r2SCAN meta-GGA run on amorphous 3:1:2 indium-gallium-zinc oxide, O atom (bonded to 1 In, 1 Ga and 1 Zn; 3.32 Å from the defect) at interstitial H (charge -1; as a hydroxyl; nearest metals Ga at 2.3 Å, Zn at 2.5 Å, In at 2.6 Å, In at 2.8 Å and Zn at 2.8 Å) (remark: such values missed their lab check; a learned potential made the glass; it may ionize in a larger cell; metals trap two of the electrons, and in HSE06 such forms are almost never as stable as charge +1) finished: quadrupole coupling C_Q of ¹⁷O = 4.02 MHz, field-gradient asymmetry η = 0.37
r2SCAN+rVV10 run on Ru(0001), with a quarter layer of O in hcp hollows (2×2), C atom (in C2H5Zn; bonded to 3 H and C) of reacted ZnEt2 (split into C2H5Zn (on Ru) and C2H5 (on Ru)), coverage 0.57 per nm² (remark: other products may be lower) finished: shortest bond length C-H = 1.09 Å, longest bond length C-H = 1.10 Å, bond length C-C = 1.53 Å, height above the adsorbate-free surface's top heavy atom = 2.8 Å
optB88-vdW on rev-vdW-DF2 geometries run on clean Co(0001) single-crystal surface, ordered monolayer of the thiol C11H22S (R-SH → RS* + ½ H2, R = undec-10-enyl), surface density 5.44 molecules per nm², 2 in each cell (remark: not checked against measurements) finished: reaction energy per molecule (from the uncoated surface and the gas, negative if favourable) = -2.82 eV
r2SCAN meta-GGA run on zirconium silicate (space group I4_1/amd), Y_Zr–H_i center, global-minimum configuration found for each charge state (remark: the pair may not be bound; not checked against measurements) finished: relaxation volume (charge -2, Fermi level at the valence band top) = 11.6 Å³, relaxation volume (charge -2, Fermi level at the conduction band bottom) = 2.8 Å³, slope of the formation energy with tensile biaxial strain in the (001) plane (charge -2, Fermi level at the valence band top) = -130 meV/%, slope of the formation energy with tensile strain under uniaxial stress along [100] (charge -2, Fermi level at the valence band top, minimum over orientations) = -88 meV/%, slope of the formation energy with tensile strain under uniaxial stress along [100] (charge -2, Fermi level at the valence band top, maximum over orientations) = -36 meV/%
PBEsol ΔSCF on r2SCAN+rVV10 geometries run on fluorine-terminated m-HfO2(001) with a bridging F density of 7.6 nm⁻², F atom (in ClF2; bonded to Cl; F-Cl 1.65 Å) of reacted ClF3 (split into ClF2 (on O) and F (on Hf)), surface coverage 0.95 nm⁻² (remark: its lab check passed, but had no case like this; one of several forms of this termination; the surface is metastable, as it has a lower form; other products may be lower; less sure, as electrons probably drifted into a level that the hole pulls down) finished: core-level F 1s binding energy (from the vacuum level of the adsorbate-free surface, calibrated to one measured line) = 692.37 eV
HSE06 on r2SCAN geometries run on amorphous indium zinc oxide with an atomic In:Zn ratio of 1:5, In atom (bonded to 5 O; 3.41 Å from the defect) at interstitial H (charge -1; as a hydroxyl; nearest metals Zn at 2.0 Å, Zn at 2.3 Å, Zn at 2.5 Å, Zn at 2.5 Å and Zn at 2.8 Å) (remark: such values missed their lab check, which had only other elements; a learned potential made the glass; it may ionize in a larger cell; metals trap two of the electrons, and in HSE06 such forms are almost never as stable as charge +1) finished: quadrupole coupling C_Q of ¹¹⁵In = -134 MHz
rev-vdW-DF2 run on the reaction Ru(acac)2(CO)2* → Ru(acac)2(CO)* + CO* on Al-terminated RuAl(100) precovered with 2.5 CH3 per nm², 1.61 nm² cell, acac: acetylacetonate (remark: this method missed its lab check on clean surfaces' barriers; any barrier to entering the layer is left out) finished: energy of the transition state relative to the gas-phase reactant = -3.56 eV
HSE06 on r2SCAN geometries run on amorphous In-Zn oxide (In:Zn = 1:1), O atom (bonded to 2 In and 2 Zn; 3.45 Å from the defect) at an O vacancy holding one H (charge +1; as H on metal; the missing O was bonded to 1 In and 3 Zn; nearest metals In at 1.8 Å, Zn at 2.1 Å, Zn at 2.3 Å, Zn at 3.1 Å and Zn at 3.3 Å) (remark: such values missed their lab check; a learned potential made the glass; includes a lasting rearrangement of the glass) finished: quadrupole coupling C_Q of ¹⁷O = 2.78 MHz
HSE06 hybrid DFT run on interstitial-type Ga defect near the boundary of non-crystalline Al2O3 on non-crystalline InGaZn4O7, amorphous Al2O3 layer, 4.6 Å away from interface 2, bonded to 4 oxygen atom(s) when the charge is +3 and 1 when it is +1 (remark: one site in one model; shallow levels aren't counted; includes a wider rearrangement of the stack; the defect moves or rebonds away from this site; its depth differs with its charge) finished: stable charge across the gap of amorphous InGaZn4O7 = 3 e
HSE06 ΔSCF on r2SCAN geometries run on amorphous gallium zinc oxide with an atomic Ga:Zn ratio of 1:2, random atom, no defects introduced (remark: not checked against measurements; a learned potential made the glass) finished: core-level Zn 2p binding-energy shift (relative to its element's mean in the defect-free film, mean over the 3 sites where it's bonded to 5 O) = 0.05 eV
PBE0-D3(BJ)//ωB97X-D3(BJ) run on EI channel yielding rearranged C5H7O2⁺ and neutral Pd(NH2) from gas-phase Pd(NH2)(C5H7O2), with 2 electrons outgoing, acac: acetylacetonato (remark: not checked against measurements) finished: thermochemical threshold energy at 0 K = 11.25 eV
ωB97X-D3(BJ) run on gas-phase reaction Zr(N(CH3)2)4 + Si(NH2)4 → Zr(N(CH3)2)3(NH2) + Si(NH2)3(N(CH3)2), second reactant: a molecular model of an amino group; surface modeled: silicon nitride finished: reaction entropy at 298 K and 1 bar = 27.3 J/(mol K), zero-point contribution to the reaction enthalpy = -0.8 kJ/mol